Computed values

DFT-PBEsol predicts that intermetallic Ta3Ir2Co6Al (Cm) has a min. Ta–1NN distance of 2.477 angstrom and a largest Ta–ligand distance in the first coordination shell of 3.174 angstrom.
DFT-r2SCAN predicts that tantalum iridium oxide (TaIrO4) (P2_1/c) has a min. Ta–1NN distance of 1.991 angstrom and a largest Ta–ligand distance in the first coordination shell of 2.031 angstrom.
DFT-PBEsol gives intermetallic TaNbNi2Al4 (Cm) a min. Ta–1NN distance of 2.670 angstrom and a largest Ta–ligand distance in the first coordination shell of 2.818 angstrom.
DFT-PBE predicts that Ti7TaSiC3 (Cm) has a min. Ta–1NN distance of 2.132 angstrom and a largest Ta–ligand distance in the first coordination shell of 2.132 angstrom.